First-principles data

formula  case  method  remark  initial-state Hf 4f XPS shift produced by the defect at a single atomic site 2.9 Å from its center [eV]  initial-state Hf 4f XPS shift produced by the defect at a single atomic site 3.0 Å from its center [eV]  initial-state O 1s XPS shift produced by the defect at a single atomic site 3.0 Å from its center [eV]  initial-state Hf 4f XPS shift produced by the defect at a single atomic site 3.1 Å from its center [eV]  initial-state O 1s XPS shift produced by the defect at a single atomic site 3.1 Å from its center [eV]  initial-state O 1s XPS shift produced by the defect at a single atomic site 3.2 Å from its center [eV]
amorphous InGaZnO4 with an amorphous HfO2 overlayer  interstitial H (charge +1; 3.3 Å into the amorphous HfO2 from the interface; nearest its centre are H at 0.0 Å, O at 1.0 Å and O at 2.2 Å) in a stack  PBEsol on HSE06 geometries  atoms' shifts narrowly missed their lab check; one small model of the interface  0.22  0.17  0.09  0.13  0.18  0.11